Simulation summary

Hf3Cu4Ge2 (space group P-62m) by r2SCAN => spin polarization of the current (negative for minority spin) 0.00 %, lowest plasma frequency ωp along any direction 2.43 eV, highest Drude plasma frequency along any direction 2.44 eV, ρλ product 29.0 10⁻¹⁶ Ω m², (ρλ)_min (best transport axis) 28.3 10⁻¹⁶ Ω m², resistivity times electron mean free path along the axis where the product is largest 30.4 10⁻¹⁶ Ω m²
orthorhombic SrNiAl4 (space group Cmcm, No. 63) by r2SCAN => spin polarization of the current (negative for minority spin) 0.00 %, lowest plasma frequency ωp along any direction 3.42 eV, highest Drude plasma frequency along any direction 6.08 eV, ρλ product 16.3 10⁻¹⁶ Ω m², (ρλ)_min (best transport axis) 10.6 10⁻¹⁶ Ω m², resistivity times electron mean free path along the axis where the product is largest 28.3 10⁻¹⁶ Ω m²
ThCu5Al7 (space group Imm2) by r2SCAN => spin polarization of the current (negative for minority spin) 0.00 %, lowest plasma frequency ωp along any direction 3.27 eV, highest Drude plasma frequency along any direction 4.45 eV, ρλ product 21.6 10⁻¹⁶ Ω m², (ρλ)_min (best transport axis) 16.3 10⁻¹⁶ Ω m², resistivity times electron mean free path along the axis where the product is largest 30.2 10⁻¹⁶ Ω m²
C15 GdNi2 by r2SCAN => spin polarization of the current (negative for minority spin) 7 %, lowest plasma frequency ωp along any direction 3.10 eV, highest Drude plasma frequency along any direction 3.10 eV, ρλ product 20.5 10⁻¹⁶ Ω m², (ρλ)_min (best transport axis) 20.5 10⁻¹⁶ Ω m², resistivity times electron mean free path along the axis where the product is largest 20.5 10⁻¹⁶ Ω m²
orthorhombic BaAg3Al2 (space group Cmcm, No. 63) by r2SCAN => spin polarization of the current (negative for minority spin) 0.00 %, lowest plasma frequency ωp along any direction 2.95 eV, highest Drude plasma frequency along any direction 3.97 eV, ρλ product 22.2 10⁻¹⁶ Ω m², (ρλ)_min (best transport axis) 17.7 10⁻¹⁶ Ω m², resistivity times electron mean free path along the axis where the product is largest 26.5 10⁻¹⁶ Ω m²
cubic Co2FeAl (space group Fm-3m, No. 225) by r2SCAN => spin polarization of the current (negative for minority spin) 99 %, lowest plasma frequency ωp along any direction 5.74 eV, highest Drude plasma frequency along any direction 5.74 eV, ρλ product 13.0 10⁻¹⁶ Ω m², (ρλ)_min (best transport axis) 13.0 10⁻¹⁶ Ω m², resistivity times electron mean free path along the axis where the product is largest 13.0 10⁻¹⁶ Ω m²
Co4Ga3Ge (space group Im-3m) by r2SCAN => spin polarization of the current (negative for minority spin) 0.00 %, lowest plasma frequency ωp along any direction 4.49 eV, highest Drude plasma frequency along any direction 4.49 eV, ρλ product 15.3 10⁻¹⁶ Ω m², (ρλ)_min (best transport axis) 15.3 10⁻¹⁶ Ω m², resistivity times electron mean free path along the axis where the product is largest 15.3 10⁻¹⁶ Ω m²
orthorhombic Co6Ga5Ge (space group Cmmm, No. 65) by r2SCAN => spin polarization of the current (negative for minority spin) 0.00 %, lowest plasma frequency ωp along any direction 3.87 eV, highest Drude plasma frequency along any direction 4.84 eV, ρλ product 16.5 10⁻¹⁶ Ω m², (ρλ)_min (best transport axis) 12.5 10⁻¹⁶ Ω m², resistivity times electron mean free path along the axis where the product is largest 19.7 10⁻¹⁶ Ω m²
orthorhombic TiWSi (space group Pnma, No. 62) by r2SCAN => spin polarization of the current (negative for minority spin) 0.00 %, lowest plasma frequency ωp along any direction 2.78 eV, highest Drude plasma frequency along any direction 3.66 eV, ρλ product 19.0 10⁻¹⁶ Ω m², (ρλ)_min (best transport axis) 15.2 10⁻¹⁶ Ω m², resistivity times electron mean free path along the axis where the product is largest 24.6 10⁻¹⁶ Ω m²
Fe2MnAl (space group I4/mmm) by r2SCAN => spin polarization of the current (negative for minority spin) 0.00 %, lowest plasma frequency ωp along any direction 1.63 eV, highest Drude plasma frequency along any direction 2.62 eV, ρλ product 18.6 10⁻¹⁶ Ω m², (ρλ)_min (best transport axis) 14.5 10⁻¹⁶ Ω m², resistivity times electron mean free path along the axis where the product is largest 42.2 10⁻¹⁶ Ω m²
tetragonal MnAl3 (space group I4/mmm, No. 139) by r2SCAN => spin polarization of the current (negative for minority spin) 0.00 %, lowest plasma frequency ωp along any direction 3.36 eV, highest Drude plasma frequency along any direction 4.27 eV, ρλ product 15.8 10⁻¹⁶ Ω m², (ρλ)_min (best transport axis) 14.0 10⁻¹⁶ Ω m², resistivity times electron mean free path along the axis where the product is largest 21.1 10⁻¹⁶ Ω m²
tetragonal HfMo2Al4 (space group I4/mmm, No. 139) by r2SCAN => spin polarization of the current (negative for minority spin) 0.00 %, lowest plasma frequency ωp along any direction 3.18 eV, highest Drude plasma frequency along any direction 3.50 eV, ρλ product 20.5 10⁻¹⁶ Ω m², (ρλ)_min (best transport axis) 19.1 10⁻¹⁶ Ω m², resistivity times electron mean free path along the axis where the product is largest 21.3 10⁻¹⁶ Ω m²
LaIr2Ge2 (space group P4/nmm) by r2SCAN => spin polarization of the current (negative for minority spin) 0.00 %, lowest plasma frequency ωp along any direction 2.04 eV, highest Drude plasma frequency along any direction 4.48 eV, ρλ product 16.1 10⁻¹⁶ Ω m², (ρλ)_min (best transport axis) 12.2 10⁻¹⁶ Ω m², resistivity times electron mean free path along the axis where the product is largest 44.6 10⁻¹⁶ Ω m²
tetragonal Zr5Co4Ni (space group P4/mmm, No. 123) by r2SCAN => spin polarization of the current (negative for minority spin) 0.00 %, lowest plasma frequency ωp along any direction 2.22 eV, highest Drude plasma frequency along any direction 4.56 eV, ρλ product 13.0 10⁻¹⁶ Ω m², (ρλ)_min (best transport axis) 9.7 10⁻¹⁶ Ω m², resistivity times electron mean free path along the axis where the product is largest 42.5 10⁻¹⁶ Ω m²
orthorhombic MnIr3Al4 (space group Pmmm, No. 47) by r2SCAN => spin polarization of the current (negative for minority spin) -6 %, lowest plasma frequency ωp along any direction 3.30 eV, highest Drude plasma frequency along any direction 5.13 eV, ρλ product 16.5 10⁻¹⁶ Ω m², (ρλ)_min (best transport axis) 11.3 10⁻¹⁶ Ω m², resistivity times electron mean free path along the axis where the product is largest 26.7 10⁻¹⁶ Ω m²
cubic UV2Al20 (space group Fd-3m, No. 227) by r2SCAN => spin polarization of the current (negative for minority spin) 0.00 %, lowest plasma frequency ωp along any direction 2.12 eV, highest Drude plasma frequency along any direction 2.12 eV, ρλ product 33.4 10⁻¹⁶ Ω m², (ρλ)_min (best transport axis) 33.4 10⁻¹⁶ Ω m², resistivity times electron mean free path along the axis where the product is largest 33.4 10⁻¹⁶ Ω m²